rev-vdW-DF2 run on Y(EtCp)3 adsorbed on bare Cu(111), molecularly adsorbed at 0.67 per nm² finished: shortest bond from adsorbate C to surface Cu = 2.40 Å